Formula  System  Functional  Mean bond distance of the stretching bonds [Å]
β-Si3N4(0001) surface terminated with 6.0 NH2 and 6.0 NH per nm²  band of the N-H stretch of weakly hydrogen-bonded NH bonded to two Si (one mode per cell) at the reacting site before the step N-H* + Hf(NMe2)4 → N-Hf(NMe2)3* + HNMe2, 1.5 nm² cell  DFT-PBEsol  1.040